DFT results

tetragonal AgZr₃ (space group I4/mmm, tetragonal), constrained to the MgZr₃ lattice by DFT-PBEsol -> lowest ω_opt(Γ) (< 0 if imaginary) 69.14 cm^-1
tetragonal CaCo₂Ge₂ (space group I4/mmm, tetragonal) by SevenNet-l3i5 (machine-learned potential) -> formation enthalpy -0.49 eV/atom
ZrCl3Br (space group Pmn21) by rVV10 -> atomic volume 31.8 Å³ per atom
orthorhombic ScPt₂In (space group Cmcm, orthorhombic) by DFT-r2SCAN -> atomic volume 17.5 Å³ per atom
tetragonal HfZr₂SiO₈ (space group P4̄2m, tetragonal), constrained to the HfZr₂TiO₈ lattice by DFT-r2SCAN -> lowest ω_opt(Γ) (< 0 if imaginary) 78.79 cm^-1, mean high-frequency relative permittivity 4.606, static refractive index n(0) averaged over directions 2.146, birefringence n∥ − n⊥ relative to the optic axis -0.009
rhombohedral Ag₂InSnSb₂ (space group R3m, rhombohedral), -0.75% uniaxial deformation along [0001] by DFT-PBEsol -> lowest ω_opt(Γ) (< 0 if imaginary) 34.79 cm^-1
BeZn3Te4 (space group I-42m) by OFR2 -> calculated bandgap energy 2.06 eV
monoclinic TiB₃N₄ (space group Pm, monoclinic) by GFN1-xTB (tight binding) -> lowest ω_opt(Γ) (< 0 if imaginary) 185.0 cm^-1
Cd2Hg2ZnSe5 (space group Cm), +1.5% biaxial strain in the (001) plane, other dimensions held by DFT-HSE06 -> calculated bandgap energy 0.78 eV
tetragonal ordered Sc₀.₅Al₀.₅N (space group P4̄m2, tetragonal), biaxially strained by -2% in the (001) plane by PET-OMat-S+D3(BJ) (machine-learned potential) -> atomic volume 12.1 Å³ per atom
Sr2InO4 (space group I4/mmm) by DFT-HSE06 -> lowest ω_opt(Γ) (< 0 if imaginary) 48.03 cm^-1
tetragonal Ta₂Pd (space group I4/mcm, tetragonal) by DFT-r2SCAN -> ρ(300 K) 68.6 μΩ cm
orthorhombic ordered AlP₀.₇₅Sb₀.₂₅ (space group Amm2, orthorhombic), uniaxial strain ∥ [100]: +2%, transverse dimensions constant by PET-OMat-S (machine-learned potential) -> energy relative to the unstrained structure 3.493 meV/atom, axial stress under uniaxial loading (tensile positive) 2.437 GPa
Sr2AuAs (space group R-3m) by DFT-PBEsol (remark: doubtful: the gap is so narrow that the bands may be inverted) -> electron effective mass 0.19 mₑ
orthorhombic Ca₂RhNiZn (space group Imm2, orthorhombic), external pressure of 6 GPa by PET-OMat-S (machine-learned potential) -> lowest ω_opt(Γ) (< 0 if imaginary) 115.9 cm^-1
tetragonal Cu₂NiPt (space group P4/mmm, tetragonal), constrained to the Cu₂NiCo lattice by DFT-HSE06 -> calculated bandgap energy 0.00 eV
Ag3Cu (space group P63/mmc) by DFT-PBEsol -> calculated bandgap energy 0.00 eV
hexagonal BaHOBr (space group P6₃mc, hexagonal) by HISS+SOC -> calculated Eg (direct) 6.247 eV
Ca2Sn2GeP (space group P4mm) by DFT (LDA) (remark: doubtful: it includes the strain energy of another functional's geometry) -> formation enthalpy -0.55 eV/atom
hexagonal PdIrGe (space group P6₃mc, hexagonal) by DFT-PBEsol (remark: without LO-TO splitting) -> highest phonon wavenumber at q = 0 (without LO–TO splitting) 245 cm^-1
tetragonal ordered W₀.₅Mo₀.₅ (space group P4₂/mmc, tetragonal) by DFT-HSE06 -> DOS within ~0.2 eV of EF 0.374 states/eV per atom
rhombohedral tungsten(IV) sulfide, +3% shear deformation between [11̄00] and [112̄0] by PET-OMAD-S+D3(BJ) (machine-learned potential) -> energy relative to the unstrained structure 4.659 meV/atom, shear component of the stress tensor 3.028 GPa
tetragonal Cd₂Zn₂SeTe₃ (space group P4̄m2, tetragonal) by Stillinger-Weber (force field) -> G_Hill 22.83 GPa, E_Hill 59.76 GPa, elastic constant C11 80.18 GPa, elastic constant C12 32.24 GPa, elastic constant C13 41.70 GPa, elastic constant C33 77.61 GPa
rhombohedral ScInS₂ (space group R3m, rhombohedral) by PET-OMat-S (machine-learned potential) -> bulk modulus B 48 GPa
cubic Sc₂RuNi (space group Fm3̄m, cubic) by SOGGA11 -> atomic volume 16.8 Å³ per atom
rhombohedral PbCdSe₂ (space group R3̄m, rhombohedral) by r²SCANh -> calculated Eg (direct) 1.520 eV
cubic Mg₃NAs (space group Pm3̄m, cubic), constrained to the Mg₃NSb lattice by DFT-HSE06 -> average nearest-neighbor distance 2.349 Å, mean As-site bond distance (CN = 12) 3.067 Å
Sn2Pt2S7Te (space group Cm) by DFT-PBEsol -> isotropic aggregate VS 2.107 km/s, Debye temperature from elastic constants 245.4 K
rock-salt baria (space group Fm3̄m, cubic) by DFT (LDA) -> atomic volume 20.4 Å³ per atom
orthorhombic Ba₂Mn₂FeCoP₄ (space group C222, orthorhombic) by MS0 (remark: doubtful: a missing or small moment may come from starting with too little spin, or none) -> atomic volume 17.9 Å³ per atom
orthorhombic LaZn₂InGe (space group Imm2, orthorhombic) by DFT-r2SCAN -> crystal density 7.148 g/cc, average nearest-neighbor distance 2.662 Å, lattice parameter a 4.346 Å, unit-cell parameter b 4.422 Å, unit-cell parameter c 11.05 Å, mean In-site bond distance (CN = 4) 2.687 Å
trigonal MgHg₂Te₃ (space group P3m1, trigonal) by DFT-r2SCAN (remark: doubtful: the gap is so narrow that the bands may be inverted) -> electron effective mass 0.03 mₑ